DFT results

NiCuNaF6 in R3 by r2SCAN+U => formation energy per atom -2.21 eV/atom
CaAuGa in Pnma by PBE => formation energy per atom -0.72 eV/atom
NaCl3 in Pc by r²SCAN => formation energy per atom -1.04 eV/atom
Li2BeC in P4/nmm by r²SCAN => formation energy per atom 0.18 eV/atom
MgBaAsH in P4/nmm by r²SCAN => formation energy per atom -0.99 eV/atom
PaB12 in Fm-3m by PBEsol => formation energy per atom -0.31 eV/atom
WGaLuO6 in P312 by r²SCAN => formation energy per atom -2.68 eV/atom
RuNa3O4 in C2/m by r²SCAN => formation energy per atom -1.60 eV/atom